We ran EAM (force field) on tetragonal Ag4Au5Pt [P4/mmm] and found that its lowest optical phonon at the zone centre (negative if imaginary) is 26.15 cm⁻¹. When orthorhombic Y4BSe3 [Cmmm] is calculated with r2SCAN+SOC, the formation energy is -1.72 eV per atom. We ran EAM (force field) on a (010)-oriented surface of orthorhombic Ni5Mg [Cmmm] (10.7 Å thick layer) and found that its surface energy is 2.10 J/m². We ran TASK on a neutral H interstitial in GaAl6As7 [I-4m2] (28-atom cell) and found that its theoretical gap between filled and empty levels is 0.000 eV. When monoclinic Bi4Se4ICl3 [Pm] is calculated with WC, the hole mass (harmonic mean over directions) is 1.737 m_e. When a (0001)-oriented surface of rhombohedral Al4Ni2Co [R-3m] (12.9 Å thick layer) is calculated with HSE06 (remark: doubtful: it includes the strain energy of another functional's geometry), the surface energy is 1.76 J/m². When Fe substituting for Pd in PdTe2 [P-3m1] (1 in 9) is calculated with rMS-RPBEl, the density of states within about 0.4 eV of the Fermi level is 0.454 states/eV per atom. When a neutral La monovacancy (VLa) in triclinic ScY3La2Te6 [P-1] (supercell of 36 atoms) is calculated with LDA, the density of states within about 0.4 eV of the Fermi level is 0.629 states/eV per atom. When the (100) surface of Ir2Ni8Zn [C2/m] (12.2 Å film) is calculated with HISS, the theoretical band gap is 0.00 eV. When Fe replacing Al (FeAl) in B8 aluminium arsenide (1/18 substitution) is calculated with r2SCAN, the substitution energy is 1.04 eV. When In replacing Mg (InMg) (site 2 of 4) in rhombohedral ZnMg7O8 [R-3m] (x_In = 14.3%) is calculated with r2SCAN (remark: doubtful), the net spin moment of the cell is 0.220 μB and the largest spin moment on one atom is 0.066 μB. We ran PBEsol on a neutral O monovacancy (VO) (site 3 of 3) in monoclinic Eu2SO6 [C2/c] (supercell of 36 atoms) and found that its density of states within about 0.4 eV of the Fermi level is 1.507 states/eV per atom, its spin polarisation near the Fermi level is 100 %, its net spin moment of the cell is 50 μB and its largest spin moment on one atom is 6.213 μB.